Calculated properties

SiH$_3$Cl adsorbed on the Si-terminated NbSi$_2$(10$\bar{1}$2) surface pre-covered by 5.2 I nm⁻², periodic surface cell of 1.53 square nanometres by r2SCAN+rVV10//rev-vdW-DF2 (remark: the same calculation in rev-vdW-DF2 missed its lab check on clean surfaces) => E$_{ad}$ (negative = bound) -0.47 eV
amorphous In-Ga mixed oxide with a molar In-to-Ga ratio of 2:1, O atom (bonded to 3 In and 1 Ga at 1.91 to 2.47 Å), quenched, defect-free, sample ID 6 by r2SCAN with semicore states (remark: such values missed their lab check; a learned potential made the glass) => C_Q (e²qQ/h) of ¹⁷O 2.07 MHz
the reaction HCOOH* → CHOH* + O* on Mo(321) precovered with 7.2 Cl per nm², 1.11 nm² cell by rev-vdW-DF2 (remark: this method missed its lab check on clean surfaces' barriers; the layer rearranges into a higher form than its reference, and a lower one may exist) => reaction barrier measured from the adsorbed reactant 0.32 eV, reverse barrier referenced to the products adsorbed separately 1.30 eV, change in transition-state energy from the clean surface, with both energies relative to the gas 0.64 eV
ZrO2 (P21/c), baddeleyite structure, axes a < b < c, β = 99°, in shear on (110) along [00-1], other stresses relaxed by DFT (PBEsol) (remark: the same calculation in r2SCAN missed its lab check) => τ$_{ideal}$ (true shear stress, first peak) 7.23 GPa